DFT results

C4H6N2Se2Ge (Pmmn) was studied in rVV10 (remark: doubtful: it relaxed to a cell whose proportions differ from the given one's by over 8%), where its bulk modulus equals 11 GPa.

Within PET-MAD-S 1.6 (machine-learned potential), Sc2Ru4GaIn (P4/mmm) is found to have a bulk modulus of 162 GPa.

Sr2Mg2ZnGa3Si4 (Cm, #8) was studied in GGA-PBEsol, where its bulk modulus equals 54 GPa.

Within GGA-PBEsol, Cd2Mg4Se3Te3 (P3m1, #156) is found to have a bulk modulus of 43 GPa.

Within PET-OMat-S (machine-learned potential), intermetallic SrAu2 (P6/mmm, #191) (on the lattice of BaAu2) is found to have a bulk modulus of 35 GPa.

CaSnS2 (calcium tin sulfide) (Fd-3m, #227) was studied in PET-OMat-S+D3(BJ) (machine-learned potential), where its bulk modulus equals 58 GPa.

Ge2MgS2Te (P-3m1) was studied in MACE-MPA-0 (machine-learned potential), where its bulk modulus equals 62 GPa.

Within GGA-PBEsol, monoclinic fergusonite LuNbO4 (on the lattice of DyNbO4) is found to have a bulk modulus of 137 GPa.

Within r2SCAN+D3(BJ), C5H8Cl8Nb2O5 (P2_1/c, #14) is found to have a bulk modulus of 10 GPa.

Within r²SCAN, K2LiP (potassium lithium phosphide) (Cmcm, #63) is found to have a bulk modulus of 20 GPa.

Within HSE, BaSrSTe (R3m, #160) is found to have a bulk modulus of 38 GPa.

Within GGA-PBEsol, intermetallic Ru4Pt2NiAl7 (C2/m, #12) is found to have a bulk modulus of 213 GPa.

Sc6PtSe2 (P-62m) was studied in GGA-PBEsol, where its bulk modulus equals 88 GPa.

Within r²SCAN, Li3NbSeTe3 (R3m) is found to have a bulk modulus of 9 GPa.

Within BEEF-vdW, URhSb (uranium rhodium antimonide) (F-43m, #216) is found to have a bulk modulus of 106 GPa.

Within r²SCAN, intermetallic Sc4Ag2CuAl (R-3m, #166) is found to have a bulk modulus of 89 GPa.